Relaxed structures from a DFT study of Ru(chd)(CO)3 adsorbed on Ru(10-15) precovered with 5.9 CO per nm²

They can include metastable forms and reference structures, such as a clean host or a free molecule. Learned potentials proposed many of the starting structures, and made any amorphous part.

A slab (C19H8O13Ru101), relaxed in rev-vdW-DF2 with the first 50 atoms held:
141
Lattice="14.2115 0 0 -6.4626 11.9131 0 0 0 27.5" pbc="T T F"
Ru 7.378 0.919 6
Ru 6.086 3.301 6
Ru 4.793 5.684 6
Ru 3.501 8.067 6
Ru 2.208 10.449 6
Ru 0.273 0.148 6.134
Ru -1.02 2.53 6.134
Ru -2.312 4.913 6.134
Ru -3.605 7.296 6.134
Ru -4.897 9.678 6.134
Ru 4.793 1.058 6.803
Ru 3.501 3.441 6.803
Ru 2.208 5.824 6.803
Ru 0.916 8.206 6.803
Ru -0.377 10.589 6.803
Ru 11.899 0.287 6.937
Ru 10.607 2.67 6.937
Ru 9.314 5.053 6.937
Ru 8.022 7.435 6.937
Ru 6.729 9.818 6.937
Ru 2.208 1.198 7.607
Ru 0.916 3.581 7.607
Ru -0.377 5.963 7.607
Ru -1.669 8.346 7.607
Ru -2.962 10.729 7.607
Ru 9.314 0.427 7.741
Ru 8.022 2.81 7.741
Ru 6.729 5.192 7.741
Ru 5.437 7.575 7.741
Ru 4.144 9.957 7.741
Ru -0.377 1.338 8.41
Ru -1.669 3.72 8.41
Ru -2.962 6.103 8.41
Ru -4.254 8.485 8.41
Ru -5.547 10.868 8.41
Ru 6.729 0.567 8.544
Ru 5.437 2.949 8.544
Ru 4.144 5.332 8.544
Ru 2.852 7.714 8.544
Ru 1.559 10.097 8.544
Ru 11.25 1.477 9.214
Ru 9.957 3.86 9.214
Ru 8.665 6.242 9.214
Ru 7.372 8.625 9.214
Ru 6.08 11.008 9.214
Ru 4.144 0.706 9.348
Ru 2.852 3.089 9.348
Ru 1.559 5.471 9.348
Ru 0.267 7.854 9.348
Ru -1.026 10.237 9.348
Ru 8.664 1.612 10.022
Ru 7.382 3.994 10.016
Ru 6.084 6.385 10.015
Ru 4.789 8.757 10.013
Ru 3.503 11.172 10.019
Ru 1.557 0.844 10.139
Ru 0.26 3.215 10.127
Ru -1.025 5.61 10.14
Ru -2.322 7.989 10.126
Ru -3.615 10.373 10.124
Ru 6.072 1.753 10.783
Ru 4.784 4.121 10.76
Ru 3.478 6.525 10.759
Ru 2.202 8.908 10.794
Ru 0.901 11.285 10.777
Ru 13.162 0.978 10.937
Ru 11.889 3.36 10.94
Ru 10.595 5.752 10.926
Ru 9.286 8.129 10.932
Ru 7.997 10.498 10.897
Ru 3.457 1.878 11.621
Ru 2.153 4.252 11.566
Ru 0.872 6.646 11.61
Ru -0.422 9.035 11.607
Ru -1.728 11.411 11.582
Ru 7.944 5.861 11.745
Ru 6.71 8.267 11.697
Ru 5.415 10.626 11.693
Ru 10.555 1.121 11.82
Ru 9.291 3.492 11.772
Ru -0.341 4.403 12.324
Ru -2.99 9.184 12.328
Ru -4.285 11.526 12.331
Ru 0.909 2.042 12.372
Ru -1.641 6.834 12.378
Ru 7.918 1.244 12.514
Ru 6.658 3.602 12.483
Ru 4.106 8.396 12.474
Ru 2.832 10.757 12.49
Ru 5.384 6.029 12.553
Ru 11.323 4.608 13.192
Ru 10.029 7.028 13.233
Ru 8.704 9.358 13.205
Ru 7.454 11.684 13.162
Ru 5.388 1.407 13.348
Ru 12.561 2.252 13.263
Ru 4.092 3.74 13.338
Ru 2.786 6.18 13.311
Ru 1.571 8.563 13.348
Ru 0.234 10.907 13.329
C 9.312 4.378 13.578
C 10.303 0.765 13.801
O 8.54 5.379 13.88
O 3.766 11.554 14.322
C -0.094 1.405 14.409
C 5.846 6.354 14.37
C -2.56 6.483 14.351
Ru 10.036 2.671 14.576
C 7.326 10.338 14.63
C 2.962 4.727 14.751
C 2.713 7.589 14.795
C 9.186 8.164 14.793
C 1.21 9.958 14.848
C -0.879 11.857 14.767
C 4.952 2.713 14.883
C 12.056 3.279 14.964
O 0.481 1.663 15.412
O -2.031 6.676 15.392
O 6.129 6.533 15.474
H 7.427 3.377 15.558
O 6.84 10.029 15.648
H 8.094 0.885 15.741
O 2.523 4.522 15.819
O -1.297 11.608 15.837
O -1.596 3.693 15.922
O 3.094 7.747 15.895
O 9.097 8.011 15.949
O 5.118 2.811 16.045
C 8.387 3.062 15.965
O 1.452 10.122 15.986
C 8.751 1.69 16.073
H 9.246 5.032 16.098
H 10.47 0.443 16.412
C 9.405 3.981 16.357
C 10.083 1.458 16.529
H 11.771 2.18 17.633
C 10.233 3.725 17.582
H 11.095 4.403 17.606
C 10.675 2.26 17.653
H 9.601 3.997 18.447
H 10.349 1.782 18.595
